DFT results

PBEsol run on Rb2NiBr5 [I4mm], (100) surface, 7.4 Å film finished: largest spin moment on one atom = 0.642 μB
r²SCAN run on Pb3SeSn2Te4 [I4/mmm, No. 139] (remark: doubtful: the gap is so narrow that the bands may be inverted) finished: mean electron effective mass = 0.18 m_e